{"formula": "CsTcF6", "sg": "R-3m", "xc": "PET-MAD-S 1.6 (machine-learned potential)", "lowest optical-branch frequency at the BZ center (negative for an imaginary mode) [cm^-1]": 59.73}
{"formula": "Sn4Ag2Pd", "sg": "C2/m, #12", "xc": "DFT-PBEsol", "formation energy per atom [eV atom⁻¹]": -0.19}
{"formula": "Mo2Al3", "sg": "I4/mmm", "case": "+2.4% biaxial strain in the (001) plane", "xc": "DFT-r2SCAN", "computed energy band gap [eV]": 0.00}
{"formula": "9R perovskite BaSiO3", "case": "(0001) biaxial strain, ε = +1.5%", "xc": "DFT-r2SCAN", "mean atomic volume [Å^3/atom]": 12.2}
{"formula": "Co3ScZr2", "sg": "Immm, #71", "case": "same cell size and shape as Zr2ScRh3", "xc": "DFT-r2SCAN", "density of states N(E) averaged over approximately EF ± 0.2 eV [states/eV per atom]": 0.848}
{"formula": "Mg2SnO4", "sg": "C2/m", "case": "+0.75% uniaxial strain along [100]", "xc": "DFT-r2SCAN", "maximum first-shell O–neighbour separation r_max [Å]": 2.130, "average strain perpendicular to the loading direction [%]": -0.182}
{"formula": "Si6H12N3OP", "sg": "R3m, #160", "xc": "MACE-MPA-0+D3(BJ) (machine-learned potential)", "remark": "doubtful: it relaxed to a cell whose proportions differ from the given one's by over 8%", "elastic stiffness constant C11 [GPa]": 29.65, "elastic stiffness constant C12 [GPa]": 27.19, "elastic stiffness constant C13 [GPa]": 13.73, "elastic stiffness constant C33 [GPa]": 43.92, "elastic stiffness constant C44 [GPa]": 9.93}
{"formula": "GaIn3Sb4", "sg": "I-42m, #121", "case": "+1% [110] uniaxial strain", "xc": "DFT-HSE06", "computed smallest direct gap [eV]": 0.256}
{"formula": "VP4", "sg": "C2/c, #15", "case": "(100) biaxial strain, ε = +1.5%", "xc": "SCAN", "density of states N(E) averaged over approximately EF ± 0.2 eV [states/eV per atom]": 0.479}
{"formula": "Cd4Co3Fe", "sg": "P4/mmm, #123", "xc": "OFR2", "total magnetic moment per atom [μ_B/atom]": 0.85}
{"formula": "AgAlS2", "sg": "Ama2", "xc": "PET-OMAD-S (machine-learned potential)", "formation energy per atom [eV atom⁻¹]": -0.67}
{"formula": "CuNi4Ti", "sg": "F-43m, #216", "case": "at 10 GPa", "xc": "vdW-DF3-opt2", "density of states N(E) averaged over approximately EF ± 0.2 eV [states/eV per atom]": 0.602}
{"formula": "Ag5SbTe4", "sg": "C2/m, #12", "xc": "DFT-PBEsol", "computed energy band gap [eV]": 0.00}
{"formula": "Mn2B2Ge", "sg": "Cmmm", "xc": "DFT-PBEsol", "total magnetic moment per atom [μ_B/atom]": 0.27}
{"formula": "MoS2", "sg": "P-6m2, #187", "xc": "GW (G0W0 from r²SCAN)", "strong-absorption onset (α = 10 μm⁻¹) [eV]": 2.303, "reflectance R at λ = 589 nm [%]": 37.48, "589 nm refractive index": 4.155, "193 nm refractive index": 2.304, "extinction coefficient κ (λ = 193 nm)": 2.724, "measured": "MoS2 (hexagonal, P63/mmc): refractive index 4.7 (at 589 nm, single value for anisotropic crystal)"}
{"formula": "RbSbV2O6", "sg": "I-42m, #121", "xc": "LAK", "total magnetic moment per atom [μ_B/atom]": 0.20}
{"formula": "CoWAs2", "sg": "P63/mmc", "xc": "DFT-HSE06", "mean atomic volume [Å^3/atom]": 14.6}
{"formula": "Si4Ge3Sn", "sg": "Pmm2, #25", "case": "(010) biaxial strain, ε = +3%", "xc": "GFN1-xTB (tight binding)", "energy difference ΔE with respect to the unstrained lattice [meV per atom]": 17.76, "mean in-plane stress σ∥ (positive = tensile) [GPa]": 3.826}
{"formula": "IrTi2WO8", "sg": "Cmm2, #35", "case": "at 10 GPa", "xc": "DFT-r2SCAN", "maximum first-shell Ti–neighbour separation r_max [Å]": 2.029, "(V − V0)/V0 [%]": -3.575}
{"formula": "SnZn2Ir4Fe", "sg": "P4/mmm, #123", "xc": "DFT-PBEsol", "lattice parameter along the a axis [Å]": 4.311, "cell length c [Å]": 6.107, "D_calc [g/cm3]": 15.72, "average distance from each atom to its closest neighbor [Å]": 2.624}
{"formula": "Ni3W", "sg": "P63/mmc, #194", "case": "(11-20) biaxial strain, ε = +2.4%", "xc": "DFT-r2SCAN", "mean atomic volume [Å^3/atom]": 12.0}
{"formula": "KC2N2I", "sg": "C2/m, #12", "case": "+2% axial strain along [010] at fixed cross-section", "xc": "DFT-PBEsol", "energy difference ΔE with respect to the unstrained lattice [meV per atom]": 0.185, "uniaxial stress σ (positive in tension) [GPa]": 0.227}
{"formula": "ZnNiLu2O6", "sg": "C2/m, #12", "xc": "DFT-r2SCAN", "computed energy band gap [eV]": 1.36}
{"formula": "CdKFBrCl", "sg": "Pm, #6", "case": "ordering with Pm symmetry, 43% of pairs unlike", "xc": "DFT-r2SCAN", "mean atomic volume [Å^3/atom]": 27.2}
{"formula": "Ga2BaSe4", "sg": "Cccm, #66", "case": "(010) biaxial strain, ε = +2.25%", "xc": "DFT-HSE06", "computed smallest direct gap [eV]": 3.082}
{"formula": "Ti2MoC", "sg": "Cmcm, #63", "xc": "DFT-PBEsol", "formation energy per atom [eV atom⁻¹]": -0.34}
{"formula": "Al5Ru3Ti", "sg": "Imm2, #44", "xc": "TASK", "computed energy band gap [eV]": 0.00}
{"formula": "Al2In2NAs3", "sg": "P3m1, #156", "xc": "GAM", "mean atomic volume [Å^3/atom]": 23.7}
{"formula": "Zn2CuBa", "sg": "Cmcm, #63", "xc": "PET-OMat-S (machine-learned potential)", "GH [GPa]": 16.62, "VRH Young's modulus [GPa]": 43.86, "polycrystalline Poisson's ratio ν (Hill average)": 0.320, "aggregate compressional wave velocity VP [km s⁻¹]": 3.257, "S-wave velocity of the polycrystalline material [km s⁻¹]": 1.677, "elastic-constant Debye temperature TD [K]": 195.8}
{"formula": "Hf6CN5", "sg": "C2/m", "xc": "MACE-MPA-0 (machine-learned potential)", "mean atomic volume [Å^3/atom]": 11.7}
{"formula": "In3Se2S", "sg": "P3m1, #156", "xc": "rev-vdW-DF2", "bulk modulus B0 [GPa]": 27}
{"formula": "Ru2V3", "sg": "P4/mmm, #123", "case": "(110) biaxial strain, ε = -1%", "xc": "DFT-r2SCAN", "lattice parameter along the a axis [Å]": 2.977, "cell length c [Å]": 14.86, "D_calc [g/cm3]": 8.958, "average distance from each atom to its closest neighbor [Å]": 2.540, "minimum first-shell coordination distance d_min of V [Å]": 2.522, "maximum first-shell V–neighbour separation r_max [Å]": 3.005}